Calculated properties

rev-vdW-DF2 on r²SCAN+rVV10 geometries run on Y2O3 (amorphous), one Ar atom, at one cell's lowest site, centred 1.41 Å from the nearest atom of the undisturbed glass, closest contact Ar to Y 2.78 Å (remark: not checked against measurements; a learned potential made the glass; bonds of the glass change) finished: E(host + dissolved gas) − E(host) − E(free gas) = 1.44 eV
optB86b-vdW on r²SCAN geometries run on cubic Ni3 Si1 (Pm-3m), point defect Pt_{i} (remark: not checked against measurements; it pushes an atom of Ni off its site) finished: Pt defect formation energy (reference: elemental bulk Pt) = 3.31 eV
r²SCAN+rVV10 run on Na2Si2O5 (amorphous), one H2 molecule, at one cell's lowest site, centred 2.83 Å from the nearest atom of the undisturbed glass, closest contact H to O 2.53 Å (remark: not checked against measurements; a learned potential made the glass) finished: E(host + dissolved gas) − E(host) − E(free gas) = -0.18 eV, ZPE term in the dissolution energy = 0.08 eV
r²SCAN+rVV10 on r²SCAN geometries run on added Rh atom in a-MgAl2O4, charge +3, Fermi level at mid-gap, mean over cells' lowest sites (remark: not checked against measurements; a learned potential made the glass) finished: solution energy with respect to elemental bulk Rh = 4.89 eV, E_sol (ref. free Rh atom) = -0.89 eV
RPBE on r²SCAN geometries run on orthorhombic Si2 Zr1 (Cmcm), point defect In_{Zr}, rich limits set by the pure elements or spontaneous vacancies, ignoring other compounds (remark: not checked against measurements) finished: heat of solution of bulk indium at the Zr-rich limit = 4.76 eV, heat of solution of bulk indium at the Si-rich limit = 3.10 eV
DFT-r2SCAN run on Ti2AlC (P63/mmc), interstitial N, most stable site, N next to 3 Al and 2 Ti, N taken from NH3 with release of H2 (remark: not checked against measurements) finished: solution energy without ZPE correction = -0.46 eV, zero-point-corrected energy of solution ΔE_sol = -0.88 eV
r²SCAN+rVV10 on rescaled r²SCAN geometries run on trigonal C1 Ta2 (P-3m1), point defect B_{i}, most stable site, B taken from α-rhombohedral B (remark: not checked against measurements) finished: solution energy without ZPE correction = 0.29 eV
r²SCAN on r²SCAN+rVV10 geometries run on Hf2Si2O5N2 (amorphous), one Ar atom, at one cell's lowest site, centred 2.4 Å from the nearest atom of the undisturbed glass, closest contact Ar to O 2.75 Å (remark: not checked against measurements; a learned potential made the glass; the energy may include a settling of the glass) finished: E(host + dissolved gas) − E(host) − E(free gas) = 0.62 eV
DFT-r2SCAN run on hexagonal Si2 Ta1 (P6_222), point defect Nb_{Ta} (remark: not checked against measurements) finished: defect formation energy of dissolved Nb, chemical potentials fixed by bulk Nb and bulk Ta = -0.24 eV
PBEsol on r²SCAN geometries run on cubic W (Im-3m), point defect Bi_{W} (remark: not checked against measurements) finished: Bi defect formation energy (reference: elemental bulk Bi) = 3.63 eV
DFT-r2SCAN run on added Co atom in a-GeS2, charge +2, Fermi level at mid-gap, mean over cells' lowest sites (remark: not checked against measurements; a learned potential made the glass; the guest binds to a flaw of the glass in some cells) finished: solution energy with respect to elemental bulk Co = 1.44 eV, E_sol (ref. free Co atom) = -3.19 eV
r²SCAN+rVV10 run on GeO2 (amorphous), one He atom, at one cell's lowest site, centred 2.9 Å from the nearest atom of the undisturbed glass, closest contact He to O 2.93 Å (remark: not checked against measurements; a learned potential made the glass) finished: E(host + dissolved gas) − E(host) − E(free gas) = -0.04 eV, ZPE term in the dissolution energy = 0.02 eV
DFT-r2SCAN run on an extra Ru atom in amorphous In2O3, charge 0, mean over cells' lowest sites (remark: not checked against measurements; a learned potential made the glass; charge or spin leaves the guest in some cells) finished: solution energy with respect to elemental bulk Ru = 0.72 eV
r²SCAN+rVV10 on rescaled r²SCAN geometries run on hexagonal N1 Ta1 (P-62m), point defect I_{i}, most stable site, I taken from HI with release of H2 (remark: not checked against measurements; the small cell strains the interstitial, raising its energy) finished: solution energy without ZPE correction = 12.72 eV, dissolution energy with r2SCAN zero-point correction = 12.75 eV
RPBE on r²SCAN geometries run on hexagonal Nb1 Si2 (P6_222), point defect Mn_{Nb}, rich limits set by the pure elements or spontaneous vacancies, ignoring other compounds (remark: not checked against measurements) finished: heat of solution of bulk manganese at the Nb-rich limit = 1.45 eV, heat of solution of bulk manganese at the Si-rich limit = -0.13 eV
PBEsol on rescaled r²SCAN geometries run on hexagonal Al1 C1 V2 (P6_3/mmc), B at a vacancy trap on the C sublattice, B next to 6 V, including the vacancy's formation, B taken from B2H6 with release of H2, removed C referred to the pure element (remark: not checked against measurements) finished: solution energy without ZPE correction = 0.87 eV, dissolution energy with r2SCAN zero-point correction = 0.56 eV
DFT-r2SCAN run on HfC (Fm-3m), Sn on Hf's site (remark: not checked against measurements) finished: defect formation energy of dissolved Sn, chemical potentials fixed by bulk Sn and bulk Hf = 6.06 eV
RPBE on r²SCAN geometries run on orthorhombic Mo1 N1 (Pnma), point defect Rh_{i} (remark: not checked against measurements; the perfect host can distort, which makes this less sure) finished: Rh defect formation energy (reference: elemental bulk Rh) = 6.93 eV
PBEsol on rescaled r²SCAN geometries run on hexagonal Si2 V1 (P6_222), point defect B_{i}, most stable site, B next to 4 Si and 4 V, B taken from α-rhombohedral B (remark: not checked against measurements) finished: solution energy without ZPE correction = 1.34 eV
PBEsol on rescaled r²SCAN geometries run on hexagonal Pd2 Si1 (P-62m), B at a vacancy trap on the Si sublattice, the lowest of the inequivalent Si sites, B next to 9 Pd, including the vacancy's formation, B taken from α-rhombohedral B, removed Si referred to the pure element (remark: not checked against measurements) finished: solution energy without ZPE correction = 1.78 eV
RPBE on r²SCAN geometries run on tetragonal Si2 W1 (I4/mmm), substitutional vanadium on the Si site, rich limits set by the pure elements or spontaneous vacancies, ignoring other compounds (remark: not checked against measurements; may not be converged with the cell's size) finished: heat of solution of bulk vanadium at the W-rich limit = 1.30 eV, heat of solution of bulk vanadium at the Si-rich limit = 1.75 eV
PBE0-D3(BJ) on r²SCAN+rVV10 geometries run on Y2Si2O7 (amorphous), one N2 molecule, at one cell's lowest site, centred 2.47 Å from the nearest atom of the undisturbed glass, closest contact N to O 2.54 Å (remark: not checked against measurements; a learned potential made the glass) finished: E(host + dissolved gas) − E(host) − E(free gas) = 0.32 eV
r²SCAN+rVV10 on rescaled r²SCAN geometries run on TiAlN2 (I41/amd), C trapped at a vacancy of Al, C next to 1 N, host N displaced off the lattice sites, including the vacancy's formation, C taken from CH4 with release of H2, removed Al referred to the pure element (remark: not checked against measurements; a site further from the vacancy may bind it more) finished: solution energy without ZPE correction = 7.10 eV, dissolution energy with r2SCAN zero-point correction = 6.57 eV
r²SCAN+rVV10 on r²SCAN geometries run on extra Mo atom in borophosphosilicate glass at a 3:2:14 ratio of B to P to Si, charge 0, mean over cells' lowest sites (remark: not checked against measurements; the glass is a bond-switching model) finished: solution energy with respect to elemental bulk Mo = 2.72 eV, E_sol (ref. free Mo atom) = -3.26 eV
RPBE on rescaled r²SCAN geometries run on orthorhombic Si2 Ti1 (Cmcm), point defect S_{i}, most stable site, S taken from S2 gas (remark: not checked against measurements) finished: solution energy without ZPE correction = 4.17 eV, dissolution energy with r2SCAN zero-point correction = 4.23 eV
PBEsol on rescaled r²SCAN geometries run on Ni2Si (Pnma), He trapped at a vacancy of Si, He next to 10 Ni, including the vacancy's formation, He taken from He gas, removed Si referred to the pure element (remark: not checked against measurements) finished: solution energy without ZPE correction = 4.42 eV, dissolution energy with r2SCAN zero-point correction = 4.51 eV
RPBE on rescaled r²SCAN geometries run on tetragonal Al3 Nb1 (I4/mmm), N at a vacancy trap on the Nb sublattice, N next to 5 Al, including the vacancy's formation, N taken from N2 gas, removed Nb referred to the pure element (remark: not checked against measurements) finished: solution energy without ZPE correction = 2.23 eV, dissolution energy with r2SCAN zero-point correction = 2.24 eV
RPBE on r²SCAN geometries run on tetragonal Al3 Ru2 (I4/mmm), point defect La_{Ru}, rich limits set by the pure elements or spontaneous vacancies, ignoring other compounds (remark: not checked against measurements) finished: heat of solution of bulk lanthanum at the Ru-rich limit = 4.20 eV, heat of solution of bulk lanthanum at the Al-rich limit = 2.52 eV
DD-PBE0 on r²SCAN geometries run on an extra Ir atom in amorphous La2Hf2O7, charge +3, Fermi level at mid-gap, mean over cells' lowest sites (remark: not checked against measurements; a learned potential made the glass; the glass settled further in some cells) finished: E_sol (ref. free Ir atom) = -3.09 eV
RPBE on r²SCAN geometries run on VN (P-6m2), interstitial Be (remark: not checked against measurements; a structure wasn't relaxed in its final electronic state) finished: Be defect formation energy (reference: elemental bulk Be) = 1.92 eV
DFT-r2SCAN run on cubic Nb (Im-3m), vacancy-trapped fluorine, F next to 5 Nb, including the vacancy's formation, F taken from HF with release of H2 (remark: not checked against measurements) finished: solution energy without ZPE correction = 1.70 eV, zero-point-corrected energy of solution ΔE_sol = 1.63 eV
RPBE on r²SCAN geometries run on an extra In atom in amorphous Cu50Zr50, relaxed from the largest voids, mean over sites (remark: not checked against measurements; a learned potential made the glass) finished: solution energy with respect to elemental bulk In = 0.32 eV